First-principles data

Compound, Symmetry, System, Method, Result
B1 Ba1 F2 Ga1 O3, "P63/m, hexagonal", -, HSE06, calculated band gap 7.22 eV
Bi1 Mn2 Sn1, "P-6m2, hexagonal", -, r2SCAN, largest atomic moment 3.87 μB; magnetisation 0.92 T; size of the spin polarisation at Fermi level 36 %; lead of parallel spins over the best other order 22.6 meV per magnetic atom
Ag1 Cd1 O4 V1, "I-4, tetragonal", -, r2SCAN, formation energy -1.66 eV per atom
Al1 Mn1 Ni6, "P4/mmm, tetragonal", -, PBEsol, phonon-limited resistivity at 300 K along the best direction 7.83 μΩ cm; mean spin polarisation of a current that phonons alone scatter 67 %; size of the mean spin polarisation of a current that phonons alone scatter 67 %; largest spin polarisation along any direction of a current that phonons alone scatter 68 %
BaYCuSe3, Cmcm, -, PBE, volume 26.2 Å³ per atom
Cd1 F6 Sn1, "R-3, rhombohedral", -, r2SCAN0, formation energy -2.72 eV per atom
Fe1 Sb2 Sc6, "P-62m, hexagonal", -, r2SCAN, largest atomic moment 2.38 μB; magnetisation 0.05 T; size of the spin polarisation at Fermi level 56 %; lead of parallel spins over the best other order 18.6 meV per magnetic atom
Br1 H1 Si4, "P3m1, trigonal", -, optB86b-vdW, volume 21.1 Å³ per atom
O6 Ru1 Sb1 Sr1, "P-31m, trigonal", -, r2SCAN, density 5.30 g/cm³; energy above competing phases 1 meV/atom; cohesive energy 4.95 eV/atom
MgB2O4, I-4, -, r2SCAN, bulk modulus 179 GPa
Li3 P7, "R3m, rhombohedral", -, HSE06, calculated least direct gap 2.86 eV
H8 Rh3, "Cmmm, orthorhombic", -, r2SCAN, formation energy 0.18 eV per atom
Ba1 Fe2 O8 Ti2, "C2/m, monoclinic", -, r2SCAN+U, volume 11.8 Å³ per atom
H1 I1 Na2 O1, "C2/c, monoclinic", -, PBE, density 2.49 g/cm³; energy above competing phases 15 meV/atom; cohesive energy 3.06 eV/atom
Ca1 Cs1 Sb1, "P4/nmm, tetragonal", start: HSE06, G₀W₀@HSE06, least direct gap by G0W0 from HSE06 3.02 eV; excess of the least direct gap over the band gap by G0W0 from HSE06 0.16 eV
B1 Bi1 O3, "R3m, rhombohedral", -, HSE06, calculated band gap 4.46 eV